Nb2VMo8 in P1, #1 by r2SCAN meta-GGA => d_NN(V–Mo) 2.65 angstrom, nearest-neighbour spacing d(Mo–Mo) 2.68 angstrom, d_NN(Nb–Mo) 2.71 angstrom
LaScS2 in R-3m, #166 by r2SCAN meta-GGA => d_NN(Sc–S) 2.63 angstrom, d_NN(La–S) 2.93 angstrom